First-principles data

HSE06 with spin-orbit coupling gives Cu2CdSiS4 (I-42m) a Rashba contribution to the spin texture at the conduction band edge (HSE06) of 0.00 %, a HSE06 VBM valley splitting of 0.000 meV and a direct–fundamental bandgap difference ΔE_g in HSE06 with SOC of 0.00 eV.